Calculated properties

| formula | space group | functional | formation energy per atom [eV atom⁻¹] |
|---|---|---|---|
| Ca4Au4AsP3 | Imm2 | PET-OMat-S (machine-learned potential) | -0.88 |